{"formula": "native copper oxide modeled as Cu2O(100) with 5.6 bridging OH nm⁻²", "case": "reaction O-[C3H9Si]* + MoCl5 → O-MoCl4* + [C3H9Si]Cl at a full inhibitor layer of (dimethylamino)trimethylsilane (bound by SiMe3(NMe2) + H* → SiC3H9* + C2H7N; 2.8 per nm²), 1.43 nm² surface unit cell", "xc": "optB88-vdW//r2SCAN+rVV10", "remark": "not checked against measurements; an unconfirmed saddle; its electronic state is in doubt; the adsorbed precursor is ionized, so this holds only at about one per cell", "ETS − EIS, with the adsorbed state as initial state (IS) [eV]": 3.08}
{"formula": "individual Mo adatom on the (2×1) reconstruction of Si(100) with all dimer atoms singly H-terminated", "xc": "HSE06//r2SCAN+rVV10", "remark": "the same calculation in r2SCAN+rVV10 missed its lab check on barriers; the adatom is metastable, as it's lower once it enters or rearranges the surface; it may sink or react before it hops; it lies within the top layers, so is no ordinary adatom; assumes that the spin changes freely along the path", "hopping diffusion barrier E_hop along the lowest-barrier direction [eV]": 0.890}
{"formula": "AlN (wurtzite), In content 16.7% of cation sites", "case": "(0001)-oriented film at -1% biaxial strain, single Al40In8N48 special quasirandom structure", "xc": "LDA", "remark": "the same calculation in r2SCAN+rVV10 missed its lab check", "thickness-extensional coupling factor squared, k_t² [%]": 4.7}
{"formula": "organosilica glass (SiCOH) with Si:CH3 = 3:1 (model composition Si30C10O55H30)", "case": "one H2 molecule, diffusion bottleneck in a single cell, its center 2.01 Å from the closest atom of the guest-free glass, closest contact d(H···H) = 2.19 Å", "xc": "rev-vdW-DF2 on r2SCAN+rVV10 geometries", "remark": "not checked against measurements; the glass is a bond-switching model", "permeation activation energy EP (maximum along the most favorable pathway through the glass, measured from the free gas) [eV]": 0.03, "percolation barrier for diffusion through the glass, measured from the deepest site [eV]": 0.16}
{"formula": "methylated amorphous SiO2 with 2.8 × 10¹⁴ Si-CH3/cm² and 1.4 × 10¹⁴ OH/cm² (SiOCH model)", "case": "inhibitor layer of HCOOH (bound by HCOOH + OH* → CHO2* + H2O), 1.45 nm² surface unit cell", "xc": "optB88-vdW//r2SCAN+rVV10", "remark": "r2SCAN+rVV10 missed its lab check on layers' densities and losses; one patch of a glass that a learned potential made; the slab may have a lower form", "reaction energy per additional molecule on increasing the coverage from 0 to 0.7 nm⁻² [eV]": 0.05}
{"formula": "near-interface Fe_Ga plus H in an a-Al2O3/a-InGaZnO4 stack", "case": "2.3 angstroms inside the InGaZnO4 (amorphous) from interface 1", "xc": "r2SCAN", "remark": "one site in one model; shallow levels aren't counted", "stable charge state q at EF = EV (amorphous InGaZnO4) [e]": 2, "most stable charge state when EF lies at the CBM of a-InGaZnO4 [e]": 1}
{"formula": "the reaction SiCl4* → SiCl3* + Cl* on Mo(110)", "xc": "RPBE//rev-vdW-DF2", "remark": "not checked against measurements", "reaction energy at infinite separation of the adsorbed species [eV]": -2.62}
{"formula": "gas-phase dissociation SeMe(CF3)⁺ → Se(CF3)⁺ + CH3", "xc": "ωB97M-V//ωB97X-D3(BJ)", "remark": "not checked against measurements", "dissociation energy at 0 K [eV]": 3.54}